Simulation summary

clean InAs(110), surface In atom (bonded to 3 As, and to N of the adsorbate; level with the adsorbate-free surface's top heavy atom) beside the adsorbed product of the step SiH3(NiPr2) → SiH3* + NiPr2*, θ = 0.64 nm⁻²
functional: r2SCAN+rVV10
remark: the product may have lower forms
shortest bond length In-As: 2.61 Å
longest bond length In-As: 2.81 Å
bond length In-N (to the adsorbate): 2.07 Å